Relaxed structures from a DFT study of the reaction In-O-H* + TiCl4 → In-O-TiCl3* + HCl (next cycle's ligand exchange; following O-H* + InMe3 → O-InMe2* + CH4 and then O-InMe2* + H2O → O-InMe(OH)* + CH4 and then O-InMe(OH)* + H2O → O-In(OH)2* + CH4; the grafted In is bonded to one O and one OH of the surface) on α-cristobalite SiO2(101) with 4.9 single silanols per nm²

They can include metastable forms, forms that only their symmetry keeps from distorting, and reference structures, such as a clean host or a free molecule. Many lattices were held, and may come from another functional. Learned potentials proposed many of the starting structures, and made any amorphous part.

A slab (3 Cl, 16 H, 1 In, 66 O, 32 Si and 1 Ti atoms), relaxed in r2SCAN+rVV10 with the first 40 atoms held:
119
Lattice="12.8567 0 0 -2.0524 12.6918 0 0 0 27.5" pbc="T T F"
H 7.08 2.814 6
H 3.353 5.987 6
H -0.375 9.16 6
H 8.755 12.333 6
H 1.73 0.184 6.474
H 10.859 3.357 6.474
H 7.132 6.53 6.474
H 3.405 9.703 6.474
O 5.86 1.102 7.332
O 2.133 4.275 7.332
O 11.262 7.448 7.332
O 7.535 10.621 7.332
Si 6.589 2.542 7.355
Si 2.862 5.715 7.355
Si -0.866 8.888 7.355
Si 8.264 12.061 7.355
Si 2.254 0.294 7.843
O 9.266 0.518 7.774
Si 11.383 3.467 7.843
O 5.539 3.691 7.774
Si 7.656 6.64 7.843
O 1.812 6.864 7.774
Si 3.929 9.813 7.843
O 10.942 10.037 7.774
O 0 2.816 7.898
O 9.129 5.989 7.898
O 5.402 9.162 7.898
O 1.675 12.335 7.898
Si 5.232 0.017 8.345
O 2.383 1.84 8.29
Si 1.505 3.19 8.345
O 11.512 5.013 8.29
Si 10.634 6.363 8.345
O 7.785 8.186 8.29
Si 6.907 9.536 8.345
O 4.058 11.358 8.29
O 7.806 2.577 8.414
O 4.078 5.75 8.414
O 0.351 8.923 8.414
O 9.48 12.096 8.414
Si 1.646 8.064 8.848
Si 9.109 1.72 8.854
O 10.409 2.675 8.867
Si 5.378 4.897 8.86
O 6.683 5.848 8.864
O 2.954 9.017 8.867
Si 10.777 11.236 8.85
O -0.774 12.191 8.866
O 1.526 3.831 9.822
O 10.655 7.009 9.821
O 6.981 10.156 9.828
O 5.236 0.62 9.854
O 1.41 7.47 10.327
O 10.547 10.648 10.332
O 8.931 1.152 10.361
O 5.192 4.379 10.382
O 0.103 2.13 11.231
O 9.224 5.311 11.22
O 5.47 8.485 11.194
Si 4.554 0.375 11.3
Si 0.863 3.562 11.265
Si 9.989 6.742 11.26
Si 6.307 9.87 11.254
O 1.705 11.664 11.278
O 5.281 11.095 11.542
O -0.181 4.747 11.605
O 8.951 7.928 11.609
O 3.608 1.615 11.692
Si 9.423 1.358 11.893
Si 5.657 4.572 11.927
Si 1.91 7.662 11.853
Si 11.054 10.828 11.86
O 3.387 7.029 12.014
O -0.348 10.159 12.033
O 7.133 3.962 12.15
O 10.89 0.753 12.155
O 2.052 9.224 12.235
O -1.649 12.392 12.236
O 9.487 2.912 12.308
Si 4.894 7.491 12.342
O 5.736 0.312 12.44
Si 12.456 1.09 12.378
O 2.024 3.596 12.384
Si 8.686 4.313 12.385
O 5.759 6.128 12.385
O 11.15 6.759 12.384
O 7.414 9.881 12.425
Si 1.172 10.581 12.385
Si -0.397 5.883 12.744
Si 5.072 12.219 12.662
O 8.36 0.535 12.819
Si 3.346 2.769 12.818
O 0.885 6.865 12.813
Si 8.763 9.037 12.785
O 9.995 10.082 12.822
O 4.621 3.767 12.864
O 5.014 8.376 13.714
O -0.148 1.759 13.84
O 8.91 5.033 13.831
O 1.317 11.189 13.855
H 5.086 10.444 14.092
O 4.799 11.382 14.097
H 0.761 1.722 14.175
H 9.818 5.022 14.171
O -0.763 5.186 14.169
O 8.585 8.33 14.224
O 2.978 2.149 14.257
H 8.602 7.366 14.257
H -0.318 4.362 14.397
H 5.217 7.95 14.563
H 3.675 1.739 14.829
In 2.819 11.622 15.073
O 4.841 0.855 15.612
Cl 2.013 7.327 15.845
O 3.258 10.196 16.446
H 5.174 1.058 16.491
Cl 5.425 7.842 16.823
Ti 3.334 8.595 17.061
Cl 2.732 8.592 19.173

A slab (3 Cl, 16 H, 1 In, 66 O, 32 Si and 1 Ti atoms), relaxed in r2SCAN+rVV10 with the first 40 atoms held:
119
Lattice="12.8567 0 0 -2.0524 12.6918 0 0 0 27.5" pbc="T T F"
H 7.08 2.814 6
H 3.353 5.987 6
H -0.375 9.16 6
H 8.755 12.333 6
H 1.73 0.184 6.474
H 10.859 3.357 6.474
H 7.132 6.53 6.474
H 3.405 9.703 6.474
O 5.86 1.102 7.332
O 2.133 4.275 7.332
O 11.262 7.448 7.332
O 7.535 10.621 7.332
Si 6.589 2.542 7.355
Si 2.862 5.715 7.355
Si -0.866 8.888 7.355
Si 8.264 12.061 7.355
Si 2.254 0.294 7.843
O 9.266 0.518 7.774
Si 11.383 3.467 7.843
O 5.539 3.691 7.774
Si 7.656 6.64 7.843
O 1.812 6.864 7.774
Si 3.929 9.813 7.843
O 10.942 10.037 7.774
O 0 2.816 7.898
O 9.129 5.989 7.898
O 5.402 9.162 7.898
O 1.675 12.335 7.898
Si 5.232 0.017 8.345
O 2.383 1.84 8.29
Si 1.505 3.19 8.345
O 11.512 5.013 8.29
Si 10.634 6.363 8.345
O 7.785 8.186 8.29
Si 6.907 9.536 8.345
O 4.058 11.358 8.29
O 7.806 2.577 8.414
O 4.078 5.75 8.414
O 0.351 8.923 8.414
O 9.48 12.096 8.414
Si 9.111 1.722 8.848
Si 1.646 8.063 8.849
Si 10.78 11.237 8.85
O 10.409 2.678 8.867
Si 5.377 4.893 8.854
O 6.68 5.848 8.867
O 2.954 9.016 8.869
O -0.772 12.192 8.866
O 5.248 0.63 9.85
O 1.539 3.856 9.808
O 10.651 7.012 9.821
O 6.944 10.151 9.84
O 8.952 1.138 10.35
O 1.405 7.468 10.328
O 10.569 10.656 10.337
O 5.185 4.311 10.35
O 0.142 2.146 11.211
Si 4.586 0.378 11.301
Si 0.889 3.583 11.253
O 9.214 5.365 11.26
Si 10.01 6.776 11.28
O 5.496 8.503 11.286
Si 6.322 9.891 11.302
O 1.786 11.642 11.293
O -0.16 4.758 11.605
O 9.002 7.986 11.637
O 5.316 11.122 11.641
O 3.599 1.587 11.695
Si 1.94 7.636 11.845
Si 9.486 1.384 11.86
Si 5.69 4.504 11.879
Si -1.742 10.852 11.851
O 3.41 6.976 11.966
O -0.292 10.169 12.011
O 10.942 0.754 12.123
O 7.165 3.881 12.079
O 9.575 2.946 12.228
O 2.096 9.193 12.243
O -1.578 12.418 12.213
O 5.8 6.066 12.281
Si 4.917 7.419 12.341
O 5.772 0.365 12.436
Si 12.505 1.104 12.357
O 2.065 3.624 12.354
Si 8.696 4.299 12.369
O 11.191 6.776 12.383
O 7.464 9.915 12.441
Si 1.231 10.558 12.386
Si 5.12 12.306 12.699
O 8.42 0.609 12.821
Si 3.357 2.761 12.803
Si -0.371 5.885 12.753
O 0.925 6.854 12.833
Si 8.828 9.101 12.807
O 10.064 10.135 12.84
O 4.665 3.718 12.851
O -0.113 1.777 13.819
O 5.043 8.14 13.791
O 8.826 4.925 13.859
O 1.358 11.155 13.865
H 0.799 1.757 14.153
O 2.948 2.168 14.242
H 9.72 5.077 14.196
O -0.729 5.179 14.173
O 4.832 11.663 14.216
H -0.356 4.307 14.345
O 8.749 8.446 14.279
H 8.112 7.741 14.431
H 4.76 7.655 14.579
H 5.487 11.088 14.665
H 3.62 1.761 14.849
In 2.808 11.698 15.089
O 4.645 0.878 15.76
H 5.432 1.278 16.142
Cl 6.471 10.003 16.353
O 3.344 10.309 16.491
Cl 4.165 7.2 16.744
Ti 4.53 9.341 17.242
Cl 4.512 9.652 19.412

A slab (3 Cl, 16 H, 1 In, 66 O, 32 Si and 1 Ti atoms), relaxed in r2SCAN+rVV10 with the first 40 atoms held:
119
Lattice="12.8567 0 0 -2.0524 12.6918 0 0 0 27.5" pbc="T T F"
H 7.08 2.814 6
H 3.353 5.987 6
H -0.375 9.16 6
H 8.755 12.333 6
H 1.73 0.184 6.474
H 10.859 3.357 6.474
H 7.132 6.53 6.474
H 3.405 9.703 6.474
O 5.86 1.102 7.332
O 2.133 4.275 7.332
O 11.262 7.448 7.332
O 7.535 10.621 7.332
Si 6.589 2.542 7.355
Si 2.862 5.715 7.355
Si -0.866 8.888 7.355
Si 8.264 12.061 7.355
Si 2.254 0.294 7.843
O 9.266 0.518 7.774
Si 11.383 3.467 7.843
O 5.539 3.691 7.774
Si 7.656 6.64 7.843
O 1.812 6.864 7.774
Si 3.929 9.813 7.843
O 10.942 10.037 7.774
O 0 2.816 7.898
O 9.129 5.989 7.898
O 5.402 9.162 7.898
O 1.675 12.335 7.898
Si 5.232 0.017 8.345
O 2.383 1.84 8.29
Si 1.505 3.19 8.345
O 11.512 5.013 8.29
Si 10.634 6.363 8.345
O 7.785 8.186 8.29
Si 6.907 9.536 8.345
O 4.058 11.358 8.29
O 7.806 2.577 8.414
O 4.078 5.75 8.414
O 0.351 8.923 8.414
O 9.48 12.096 8.414
Si 9.111 1.723 8.848
O 10.409 2.679 8.867
Si 5.378 4.893 8.855
O 6.68 5.849 8.865
Si 1.648 8.063 8.852
O 2.953 9.02 8.867
Si 10.778 11.236 8.853
O -0.774 12.191 8.866
O 5.228 0.631 9.849
O 1.523 3.847 9.813
O 10.669 7.018 9.816
O 6.935 10.162 9.834
O 1.435 7.469 10.337
O 10.551 10.657 10.342
O 8.948 1.151 10.354
O 5.199 4.314 10.353
O 0.127 2.144 11.236
O 9.197 5.355 11.205
Si 4.544 0.401 11.296
Si 0.868 3.587 11.258
Si 9.989 6.769 11.25
O 5.457 8.521 11.263
Si 6.278 9.911 11.281
O 1.714 11.679 11.294
O -0.184 4.766 11.596
O 8.968 7.974 11.579
O 5.283 11.15 11.61
O 3.579 1.629 11.682
Si 9.457 1.395 11.873
Si 5.681 4.535 11.887
Si 1.926 7.668 11.867
Si 11.063 10.837 11.869
O -0.338 10.172 12.044
O 7.157 3.922 12.129
O 3.398 7.038 12.07
O 10.911 0.771 12.155
O 9.552 2.957 12.248
O 2.057 9.232 12.239
O -1.641 12.4 12.248
O 5.803 6.104 12.251
O 5.727 0.375 12.433
Si 12.476 1.107 12.384
O 2.04 3.65 12.362
Si 8.699 4.325 12.359
O 11.141 6.773 12.385
Si 4.923 7.454 12.375
O 7.419 9.929 12.425
Si 1.185 10.59 12.394
Si -0.4 5.899 12.739
Si 5.077 12.318 12.689
O 8.376 0.622 12.815
Si 3.342 2.795 12.804
O 4.643 3.759 12.849
O 0.882 6.881 12.823
Si 8.754 9.065 12.762
O 10.008 10.081 12.838
O -0.126 1.782 13.842
O 8.931 5.024 13.814
O 5.039 8.113 13.853
O 1.325 11.189 13.869
H 0.79 1.767 14.167
O 2.939 2.193 14.24
H 9.84 4.981 14.15
O -0.768 5.189 14.159
O 8.456 8.314 14.169
O 4.783 11.647 14.188
H 8.737 7.394 14.256
H 5.911 8.161 14.265
H -0.341 4.349 14.363
H 5.443 11.085 14.647
H 3.614 1.823 14.869
In 2.768 11.744 15.097
O 4.658 0.942 15.721
Cl 6.469 10.025 16.304
H 5.188 1.159 16.495
O 3.338 10.422 16.556
Ti 4.684 10.433 17.607
Cl 4.856 12.529 18.307
Cl 4.423 8.986 19.235
